Simulation summary

According to RPBE ΔSCF on r2SCAN+rVV10 geometries, a Ti atom (bonded to 4 Br, and to 2 Si and 2 Ti of the surface) of intact adsorbed TiBr4 on bare C54-TiSi2(001) (coverage 0.64 per nm²) (remark: not checked against measurements; the thin slab distorts; the surface is metastable, as it has a lower form; partly dissociated, with a bond stretched by over 18%; less sure for a transition metal in a compound) has a Ti 2p3/2 BE shift from Ti with 4 bonded Br neighbors in TiBr4 vapor (WF of the adsorbate-free surface added) of -5.76 eV. According to HSE06 ΔSCF on r2SCAN+rVV10 geometries, a Ti atom (in Cl3Ti; bonded to 3 Cl, and to 2 N of the surface) of the adsorbed product of the step TiCl4 → TiCl3* + Cl* on pristine AlN(10-10) (coverage 1.08 per nm²) (remark: not checked against measurements; the product may have lower forms; less sure, as electrons probably drifted into a level that the hole pulls down; less sure for a transition metal in a compound) has a titanium 2p3/2 core-electron binding energy shift (ΔCEBE) from Ti bonded to 4 Cl in gaseous TiCl4 of -3.29 eV. At the RPBE ΔSCF on r2SCAN+rVV10 geometries level, a surface Ti atom (bonded to 5 N, and to N of the adsorbate; level with the adsorbate-free surface's top heavy atom; one of 3 alike) beside the adsorbed product of the step W(NtBu)2(NMe2)2 → W(NtBu)2(NMe2)* + NMe2* on bare TiN(100) (coverage 0.86 per nm²) (remark: its lab check passed, but had no case like this; the product may have lower forms) shows a Ti 2p3/2 BE shift from the substrate signal of 0.18 eV. According to r2SCAN ΔSCF on r2SCAN+rVV10 geometries, a Ti atom (in C2H8NOTi; bonded to O and N, and to 2 O of the surface) of the adsorbed product of the step (O)2Ti(NMe2)2* + H2O → (O)2Ti(NMe2)(OH)* + HNMe2 (earlier: Ti(NMe2)4 binds at O-H and loses NMe2 as HNMe2, then the grafted group loses NMe2 as HNMe2 to another O-H) on TiO2(001) (anatase, hydroxylated, terminal OH at 4.7 nm⁻²) (coverage 0.78 per nm²) (remark: its lab check passed, but had no case like this; the real surface's full reconstruction is left out; one NMe2 had taken a further hydrogen beforehand, which the equation doesn't show; the product may have lower forms; less sure, as electrons probably drifted into a level that the hole pulls down; less sure for a transition metal in a compound) has a Ti 2p3/2 BE shift from the substrate signal of -0.23 eV and a final-state (screening) contribution to the Ti 2p3/2 binding energy shift from the substrate line of 0.57 eV.